- orthorhombic TiGeO4 in #47, +1% [100] uniaxial strain: PBE distance from germanium to the furthest atom in its first coordination sphere 1.983 Å, ⟨ε⊥⟩ -0.347 %
- ScSbTe3, ultrathin sheet: PBE average nearest-neighbor distance 2.941 Å, height difference Δz between the highest and lowest atoms 7.257 Å, unit cell dimension a 4.213 Å, lattice parameter b 7.364 Å, average distance from the Sc site to its 6 nearest neighbors 2.979 Å
- trigonal Ga5AlP6 in #156, biaxially strained by +1% in the (0001) plane, cell otherwise fixed: AM05 calculated direct band gap 1.150 eV
- tetragonal ordered Hf0.5Zr0.5O2 in #115: PBEsol calculated energy gap 4.18 eV